Calculated properties

Ruddlesden-Popper form of Ca5Sn4O13, SG Cmc21, stress = 0, ideal RP axes a ≤ b | DFT-LDA (remark: not checked against measurements) | mean polar displacement of Sn along a: 0.013 Å | mean polar displacement of Sn along b: 0.013 Å | mean polar displacement of Sn along c: 0.000 Å | ionic polarization from formal charges: 7.0 μC/cm²